Within r2SCAN+rVV10, C₁₁H₇N [P2₁, monoclinic] is found to have an effective mass of electrons of 4.00 m_0. Sc₇Sb₂Te₂ [Imm2, orthorhombic] was studied in r2SCAN meta-GGA, where its Sc 3d PDOS per atom integrated over occupied states equals 2.0, its occupied Sc 3d band center relative to the Fermi level equals -1.60 eV, its Sb 5s PDOS per atom integrated over occupied states equals 1.5, its occupied Sb 5s band center relative to the Fermi level equals -10.28 eV, its Sb 5p PDOS per atom integrated over occupied states equals 4.0 and its occupied Sb 5p band center relative to the Fermi level equals -3.49 eV.